Task: estimate the RPBE on rescaled rev-vdW-DF2 geometries result for a substitutional Sc impurity at a lattice site 1.2 Å beneath the (110) surface of Cu (remark: the same calculation in rev-vdW-DF2 missed its lab check on pure metals).
Answer: substitution energy (Sc taken from solid Sc, Cu returned to solid Cu) -0.37 eV and segregation energy (from the like site 3.7 Å deep, negative if this site is favored) -0.25 eV

Q: What does r²SCAN give for F on the O sublattice at the (100) twin boundary of monoclinic HfO2 (substituting on the most open O site, charge +1, one solute atom per 1.10 nm²) (remark: not checked against measurements; no finite-size charge correction)?
A: The segregation energy from a substitutional site in bulk HfO2 (negative if bound) is -0.01 eV.